(CH3)2NNH2(ads) → CH3N(CH2)NH2(ads) + H(ads) on Rh(111) at a CO precoverage of 9.9 nm⁻², simulation cell of 1.01 nm² in the surface plane by RPBE//rev-vdW-DF2 (remark: the layer rearranges into a higher form than its reference, and a lower one may exist; any barrier to entering the layer is left out) => ETS relative to the gas-phase reactant 1.46 eV
aqueous cleavage of the Si-O bond of Si(CH2NH2)(OH)2-OSiH3 (a cluster model of a low-k film or a silane's monolayer) by HF with H3O⁺, explicit solvation by 3 extra waters, 1 molar etchant in preassociated form, associative channel by r2SCAN-D4/SMD//B3LYP-D4 (remark: this method missed its lab check) => activation free energy at 25 °C (largest rise from the reactants or any earlier minimum) 21.7 kJ mol⁻¹, common logarithm of the transition-state theory (TST) rate per bond per second with 1 molar pre-associated etchant at 25 °C 9.0